| Compound | Symmetry | Method | Result |
|---|---|---|---|
| BiP | C2/m | r2SCAN+rVV10 | unscreened Drude ħω_p 5.67 eV; smallest principal Drude plasma energy ħω_p 3.60 eV; lowest plasmon energy 15.25 eV; plasmonic figure of merit −ε′/ε″ at 633 nm 0.21; fraction of incident sunlight absorbed by an opaque specimen 38 %; T_vis of a 10 nm film 31 % |
| Tl(H2)(SH) | Pmc21 | hybrid DFT (HSE06) | theoretical E_g 2.76 eV |
| Li4PdPuO6 | C2 | r2SCAN+U | ΔH_f -2.12 eV/atom |
| Ni3Pt4 | R3 | DFT (r2SCAN) | ρλ along the worst axis 11.1 ×10⁻¹⁶ Ω m²; spin polarization of the current 43 % |
| VCr3Rh12 | P4/mmm | DFT (r2SCAN) | normalized volume derivative of the magnetic moment, (V/M)(dM/dV) 1.88; K 239 GPa |
| LaVSn3 | P63/mmc | DFT (r2SCAN) | principal component of the electric field gradient at the lanthanum site -2.43 ×10²¹ V/m²; lanthanum electric field gradient (EFG) asymmetry parameter 0.00; La quadrupolar coupling constant C_Q (absolute value) 12.1 MHz; highest NQR transition frequency for La 2.59 MHz; principal component of the electric field gradient at the vanadium site -1.45 ×10²¹ V/m²; vanadium electric field gradient (EFG) asymmetry parameter 0.00 |
| Cu15Al4Sn | P4/mmm | DFT (r2SCAN) | average Bader charge of Cu -0.44 e; average Bader charge of Al 1.59 e; average Bader charge of Sn 0.23 e |
| SrAgIn2 | R-3m | DFT (r2SCAN) | principal component of the electric field gradient at the strontium site -0.23 ×10²¹ V/m²; strontium electric field gradient (EFG) asymmetry parameter 0.00; Sr quadrupolar coupling constant C_Q (absolute value) 1.70 MHz; highest NQR transition frequency for Sr 0.283 MHz; principal component of the electric field gradient at the silver site 7.18 ×10²¹ V/m²; silver electric field gradient (EFG) asymmetry parameter 0.00 |